Crystal & Symmetry & Case & experiment & Theory & Remark & Result \\
\hline
ReTaS3Se & P3m1 & - & - & PBE+D3(BJ) & - & DOS within ~0.2 eV of EF 0.734 states/eV per atom \\
Cd2CuO3 & Immm & - & - & PBEsol & - & DOS within ~0.2 eV of EF 0.140 states/eV per atom \\
WTaCN & Pmm2 & +1.5% uniaxial strain along [001] & - & rev-vdW-DF2 & - & DOS within ~0.2 eV of EF 0.092 states/eV per atom; strain energy per atom 4.340 meV per atom; uniaxial normal stress (compression negative) 8.666 GPa \\
Zr2CSn MAX phase & P63/mmc & +0.75% biaxial strain in the (0001) plane & - & PBE & - & DOS within ~0.2 eV of EF 0.390 states/eV per atom \\
GaTi3 & P6_3/mmc & on the lattice of Ti3Sn & - & r2SCAN & doubtful & DOS within ~0.2 eV of EF 0.729 states/eV per atom \\
ZrHf2N2 & R3m & - & - & RPBE & doubtful: the average over energy may be far from the value at the Fermi level itself, and can even change the other way & DOS within ~0.2 eV of EF 0.378 states/eV per atom \\
WKCsF6 & F-43m & - & - & PW91 & - & DOS within ~0.2 eV of EF 1.632 states/eV per atom \\
CoPd & P-6m2 & - & CoPd (phase not stated): ordered moment = 2 μB (for Co, neutron diffraction) & rSCAN & - & DOS within ~0.2 eV of EF 0.886 states/eV per atom; Fermi-surface average of vF 3.813 10⁵ m/s; spin polarization near EF -71.98 %; largest local spin magnetic moment μ_spin 2.129 Bohr magnetons \\
Nb2Hf3N5 & R-3m & - & - & PBE & - & DOS within ~0.2 eV of EF 0.359 states/eV per atom \\
Sn5Ge2Si3 & R3m & +1.5% uniaxial strain along [0001] & - & PBE & - & DOS within ~0.2 eV of EF 0.109 states/eV per atom; strain energy per atom 1.638 meV per atom; uniaxial normal stress (compression negative) 1.237 GPa \\
SnNiRhMn & F-43m & +1% biaxial strain in the (111) plane & - & revPBE & - & DOS within ~0.2 eV of EF 0.743 states/eV per atom; Fermi-surface average of vF 4.126 10⁵ m/s; spin polarization near EF -33.87 %; largest local spin magnetic moment μ_spin 3.650 Bohr magnetons \\
Mo3NbTi2 & Cmmm & -2.4% biaxial strain in the (001) plane & - & PBEsol & - & DOS within ~0.2 eV of EF 1.158 states/eV per atom; strain energy per atom 16.91 meV per atom; mean in-plane normal stress in the tension-positive convention -6.464 GPa \\
Hf4C3N & R-3m & +0.5% biaxial strain in the (0001) plane & - & r2SCAN & - & DOS within ~0.2 eV of EF 0.139 states/eV per atom \\
famatinite Cu3SbS4 & I-42m & +3% biaxial strain in the (100) plane, other dimensions held & - & r2SCAN & - & DOS within ~0.2 eV of EF 0.199 states/eV per atom; mean in-plane normal stress in the tension-positive convention 4.328 GPa \\
Nb2Ti2ZrN5 & R3m & +4.5% shear strain between [0001] and [1-100] & - & PBEsol & - & DOS within ~0.2 eV of EF 0.406 states/eV per atom \\
CaLi2 & I4/mmm & - & - & PBE & - & DOS within ~0.2 eV of EF 0.791 states/eV per atom \\